{"formula": "gas-phase reaction Al(C2H5)2I → AlH(C2H5)I + C2H4", "xc": "ωB97M(2)//PBE0-D3(BJ)", "remark": "the same calculation in ωB97M-V missed its lab check", "ΔH_298K of reaction [kJ mol⁻¹]": 126.3}
{"formula": "the gas-phase ligand exchange MoOF4 + Al(CH3)2Cl → MoOClF3 + Al(CH3)2F", "xc": "r²SCAN-D4//ωB97X-D3(BJ)", "remark": "not checked against measurements", "298 K reaction enthalpy [kJ mol⁻¹]": -2.7}
{"formula": "the gas-phase reaction SiCl3OC(CH3)(CHC(CH3)(O)) → CH3C(O)CHCCH2 + SiCl3OH", "xc": "optB88-vdW//PBE0-D3(BJ)", "remark": "not checked against measurements", "ΔH_298K of reaction [kJ mol⁻¹]": 127.3}
{"formula": "the gas-phase reaction BH2(OEt) → BH2(OH) + C2H4", "xc": "PBE0-D3(BJ)", "remark": "not checked against measurements", "ΔH_298K for the reaction [kJ mol⁻¹]": 76.2, "reaction entropy ΔS_r (298 K, 1 bar) [J/(mol K)]": 147}
{"formula": "gas-phase reaction SiF(CH3)3 → SiF(CH3)2 + CH3", "xc": "r²SCAN+rVV10//PBE0-D3(BJ)", "remark": "not checked against measurements", "ΔH_298K of reaction [kJ mol⁻¹]": 369.8}
{"formula": "gas-phase reaction Pt(CH3)3Cp → Pt(CH3)2 + cyclo[CH(CH3)CHCHCHCH]", "xc": "rev-vdW-DF2//PBE0-D3(BJ)", "remark": "not checked against measurements", "ΔH_298K of reaction [kJ mol⁻¹]": 128.2}
{"formula": "the gas-phase ligand exchange Mo(N(CH3)2)4 + BH3 → MoH(N(CH3)2)3 + BH2N(CH3)2", "xc": "r²SCAN-D4//ωB97X-D3(BJ)", "remark": "not checked against measurements", "298 K reaction enthalpy [kJ mol⁻¹]": -97.6}
{"formula": "gas-phase reaction TaBr4 → TaBr3 + Br", "xc": "optB88-vdW//PBE0-D3(BJ)", "remark": "not checked against measurements; a ground state's spin is unsure", "ΔH_298K of reaction [kJ mol⁻¹]": 377.3}
{"formula": "gas-phase reaction SiMe3Cl + HF → SiMe3F + HCl", "xc": "CCSD(T)//PBE0-D3(BJ)", "ΔH_298K for the reaction [kJ mol⁻¹]": -40.6}
{"formula": "the gas-phase reaction Al(C2H5)2(MeCp) → AlH(C2H5)(MeCp) + C2H4", "xc": "ωB97M(2)//PBE0-D3(BJ)", "remark": "the same calculation in ωB97M-V missed its lab check", "ΔH_298K of reaction [kJ mol⁻¹]": 113.4}
{"formula": "gas-phase reaction CH3C(CH3)NCCH → CH3CNCCH + CH3", "xc": "ωB97M(2)//PBE0-D3(BJ)", "remark": "not checked against measurements", "ΔH_298K of reaction [kJ mol⁻¹]": 397.2}
{"formula": "gas-phase reaction MgH2 + H2O → MgH(OH) + H2", "xc": "r²SCAN-D4//PBE0-D3(BJ)", "remark": "not checked against measurements", "ΔH_298K for the reaction [kJ mol⁻¹]": -112.7}